DFT results

Cu3Ag (P4/nmm, #129) by r2SCAN -> maximum phonon wavenumber 245 cm^-1
Hf3Zn3C (Fd-3m) by r2SCAN -> maximum phonon wavenumber 595 cm^-1, arithmetic mean of the phonon frequencies 198 cm^-1, Debye temp. (from avg. phonon frequency) 379 K, maximum phonon gap 279 cm^-1, E_ZPE 36.8 meV per atom, specific heat capacity at constant volume cV (T = 298 K) 0.213 J/(g K)
Na2BaSi2O6 (P21) by r2SCAN (remark: signs depend on the cell's orientation) -> e34 coefficient 0.03 C/m2, e36 coefficient 0.05 C/m2
Ni(VO)2(PO4)2 (P21/c) by r2SCAN+U and HSE06 -> max. polar LO freq. 1212 cm^-1
LaSn2 (Cmmm, #65) by r2SCAN -> RMS Fermi speed 0.64 ×10⁶ m/s, electron–phonon coupling-weighted log-average phonon energy ħω_log 8.4 meV, α²F(ω)/ω-weighted RMS phonon energy 10 meV, product λ⟨ω²⟩ of electron-phonon coupling strength and mean-square phonon energy 58 meV², energy below which phonons contribute 50% of the EPC constant λ 8.7 meV, phonon cutoff energy 20 meV
Sn3As4 (P-43m, #215), holes by HSE06 with spin–orbit coupling -> thermopower S with 1e+18 carriers/cm³ at room temperature 641 μV/K, thermopower S with 1e+19 carriers/cm³ at room temperature 443 μV/K, thermopower S with 1e+20 carriers/cm³ at room temperature 246 μV/K, thermopower S with 1e+21 carriers/cm³ at room temperature 66 μV/K
Ba3BiN (P6_3/mmc, #194) by r2SCAN with spin–orbit coupling (remark: The undoped crystal's own electrons and holes change the coefficient by 10 μV/K or more up to 10¹⁸ per cm³ at 900 K, and the second set's often at heavier doping and lower temperature too. Those values hang on the gap, and on giving electrons and holes the same relaxation time. r2SCAN usually makes a gap too narrow. HSE06 gives these bands a gap of 0.99 eV) -> intrinsic carrier conc. (T = 600 K) 1.8e+16 cm⁻³, intrinsic carrier conc. (T = 900 K) 5.4e+17 cm⁻³
Y2TeS2 (Immm, #71), at 300 kelvin by r2SCAN+rVV10 -> a-axis lattice thermal conductivity of a single 100 nm grain 4.0 W/mK, b-axis lattice thermal conductivity of a single 100 nm grain 3.9 W/mK, grain-interior phonon thermal conductivity parallel to c at 100 nm grain size 2.2 W/mK